First-principles data

r2SCAN run on monoclinic Hf₃C₂N (C2/m, no. 12) finished: calculated energy band gap = 0.00 eV
optB88-vdW run on (110)-oriented tetragonal MnRh₅In₄ surface (P4/mmm, no. 123), 4.5 Å film finished: total magnetic moment per atom = 0.41 μ_B/atom
HSE06 run on (112̄0)-oriented hexagonal CaLaNi₄Ge₂ surface (P6̄m2, no. 187), 10.2 Å film (remark: doubtful: it includes the strain energy of another functional's geometry) finished: E_surf = 1.36 J/m2
N12-SX run on (100)-oriented tetragonal ordered MgSn₀.₅Si₀.₅P₂ surface (I4̄, no. 82), 11.6 Å film finished: E_vac − E_VBM = 5.22 eV
PBEsol run on cubic MgRh₂ (Fd3̄m, no. 227) finished: isotropic Poisson ratio (VRH) = 0.329
LAK run on delta-Cr, substitutional Al atom (12-fold site), 1 in 32 finished: average DOS within approximately ±0.4 eV of the Fermi level = 0.735 states/eV per atom
LDA run on (010)-oriented monoclinic CoCrP₂ surface (P2₁/m, no. 11), 9.2 Å film finished: total magnetic moment per atom = 0.11 μ_B/atom
HSE06 run on tetragonal ordered Mg₀.₇₅Zn₀.₂₅Pt (I4/mmm, no. 139), neutral Zn vacancy, 32-atom cell, from the pure elements (remark: doubtful: it includes the strain energy of another functional's geometry) finished: E_form = 2.16 eV
r2SCAN run on B2 YIn (Pm3̄m, no. 221), Zr on the Y site, 1 in 16 finished: average DOS within approximately ±0.4 eV of the Fermi level = 0.579 states/eV per atom
r2SCAN run on tetragonal Rh₃Pd (I4/mmm, no. 139) finished: average DOS within approximately ±0.4 eV of the Fermi level = 1.452 states/eV per atom
HSE06 run on SrWO4 (C2/c) (remark: doubtful: the cell isn't fully relaxed) finished: calculated maximum bandgap in the neighbourhood of the Fermi energy = 6.169 eV, calculated ε(lowest unoccupied) − ε(highest occupied) = 6.169 eV
r²SCAN+SOC run on (010)-oriented monoclinic Sr₂ZnPBi surface (P2₁/m, no. 11), 8.9 Å film (remark: doubtful: it includes the strain energy of another functional's geometry) finished: E_surf = 0.77 J/m2
LDA run on orthorhombic GeSi₂ (Amm2, no. 38), Ga on the Ge site (next to 1 Ge and 3 Si), 1 in 12 finished: calculated ε(lowest unoccupied) − ε(highest occupied) = 0.000 eV
r2SCAN run on YPd6Cu6 (C2/m), neutral Cu vacancy (site 1 of 2), 26-atom cell, from the pure elements finished: E_form = 1.24 eV
SOGGA run on (112̄0)-oriented trigonal SrPb₂Te₃ surface (P3̄m1, no. 164), 11.5 Å film finished: E_surf = 0.51 J/m2
HSE06 run on NaCoF3 (Pnma) (remark: not the ground state) finished: total magnetic moment per atom = 0.60 μ_B/atom
HISS run on orthorhombic CN (Pnnm, no. 58) finished: calculated maximum bandgap in the neighbourhood of the Fermi energy = 6.124 eV, calculated ε(lowest unoccupied) − ε(highest occupied) = 6.124 eV
PBEsol+DMFT run on trigonal Nb₃V₂CN₄ (P3m1, no. 156) finished: max. long-lived d moment (PM state) = 0.188 μB, instantaneous d-shell moment (maximum over sites) = 1.734 μB
HSE06+D3(BJ) run on rhombohedral Sb₄Se₃ (R3̄m, no. 166) finished: calculated ε(lowest unoccupied) − ε(highest occupied) = 0.050 eV
PBEsol run on Ba2SrIn2P4 (C2/m) finished: volume = 27.2 Å^3/atom
PET-MAD-S 1.6 (machine-learned potential) run on trigonal IrGe₄ (P3₁21, no. 152), Cd on the Ge site (site 2 of 3), 1 in 24 finished: ΔE_sub = 0.55 eV
HSE06 run on (001)-oriented tetragonal ordered Cs₀.₅Li₀.₅Cl surface (P4/nmm, no. 129), 9.4 Å film finished: E_surf = 0.08 J/m2
r2SCAN run on HfIn2, (001) film, about 13 Å thick, with Al for the outermost In finished: average DOS within approximately ±0.2 eV of the Fermi level = 0.369 states/eV per atom
r2SCAN run on tetragonal Li₂La₄AgAuO₄Se₄ (I4̄2m, no. 121) finished: ΔEf = -2.47 eV per atom